Simulation summary

La-substituted Pbca HfO₂ (antipolar orthorhombic), La/(all cations) = 12.5%, compensating O vacancy site fraction = 3.12%, in-plane lattice fixed to the polar phase's (001) plane at 0% biaxial strain, most stable orientation of this phase, one Hf₂₈La₄O₆₂ special quasirandom structure; r2SCAN+rVV10 (remark: not checked against measurements); calculated energy band gap (counting any defect levels) 4.3 eV